Simulation summary

## AlTa₃C₂ (P6₃/mmc), substitutional lithium impurity at the aluminum site, 1/8 substitution
r²SCAN+SOC results
density of states within about 0.4 eV of the Fermi level: 0.271 states/eV per atom

## TaSe3 (P21/m)
mBEEF results
density of states within about 0.4 eV of the Fermi level: 0.178 states/eV per atom

## B2 FeSi, substitutional silver impurity at the iron site, with 12.5% silver
optPBE-vdW results
remark: doubtful
density of states within about 0.4 eV of the Fermi level: 0.633 states/eV per atom

## 9R-RuBaO₃ (R3̄m)
MS1 results
density of states within about 0.4 eV of the Fermi level: 0.583 states/eV per atom